Simulation summary

[PBE] Zr3Pt [Pm-3n]: mean atomic volume = 20.3 Å³ per atom